compound & symmetry & case & theory & computed band gap [eV] \\
\hline
La2PdAl2 & C2/m & (110) surface, 8.4 Å film & DFT-HSE06 & 0.0 \\